DFT results

Compound; Space group; System; Functional; Remark; Work function [eV]
HfNb2Si2; -; slab model of the (100) surface, about 10 Å thick (on the ordered crystal's own axes), with Zr for the outermost Nb; mBEEF; -; 3.69
Rh2Cu2Zn3; R-3m; (0001) surface, 6.0 Å film; LDA; -; 4.72
Hf2ZnIn; -; slab model of the (110) surface, about 8 Å thick, with Al for the outermost In; LDA; -; 3.65
(0001)-oriented Rh2In3 surface; #164; 21.9 Å film; TASK; -; 4.14
(100)-oriented NbSn2 surface; #139; 3.6 Å film; PBEsol; -; 4.34
(100)-oriented AuAg4In surface; #65; 8.2 Å film; r2SCAN; -; 4.36
(11-20)-oriented Ru2CoNi surface; #187; 3.9 Å film; PBEsol+SOC; -; 4.52
Ni2SnSb; -; (010) film, about 10 Å thick (on the ordered crystal's own axes); LDA; -; 4.54
(10-11)-oriented V3Ru2Ga2 surface; #166; 3.6 Å film; TM; -; 4.76
Ti8Ta; I4/mmm; (110) surface, 18.4 Å film; vdW-DF-C09; -; 3.46
(11-20)-oriented Mg2Pd4AuBi surface; #166; 6.8 Å film; PBEsol; -; 4.52
FeAlGe; P4/nmm; (001) surface, 5.5 Å film; HISS; -; 4.03
Mo2S3Te; -; point defect Re_Mo (next to 4 S and 2 Te) in a sheet, 1 in 12; HSE06; doubtful; 4.98
(101)-oriented RuRh4Al5 surface; #123; 11.7 Å film; r2SCAN; -; 3.87
(100)-oriented Fe3Al2 surface; #43; 4.3 Å film; r2SCAN; doubtful: the cell's symmetry or starting geometry may have kept it from a lower structure; 4.53
YbSn3; -; slab model of the (111) surface, about 11 Å thick, with Ge for the outermost Sn; MVS; -; 3.79
(100)-oriented ZrNb2VN4 surface; #44; 5.9 Å film; HSE06; -; 3.65
(001)-oriented Ti2Ga surface; #63; 4.5 Å film; HSE06; -; 4.50
(010)-oriented PtPdSi2 surface; #26; 6.0 Å film; LDA; -; 5.04
(10-10)-oriented Y6AlTe2 surface; #189; 14.2 Å film; HSE06; -; 3.00
(110)-oriented CoCu3Al4 surface; #123; 6.2 Å film; PBEsol; -; 4.70
(100)-oriented Y4InSe3 surface; #139; 14.5 Å film; HSE06; -; 3.20
(11-20)-oriented KSmS2 surface; #166; 6.2 Å film; PBEsol; -; 3.89
Pd5BiSe2; -; point defect In_Bi in a sheet, 1 in 4; optB88-vdW; -; 4.86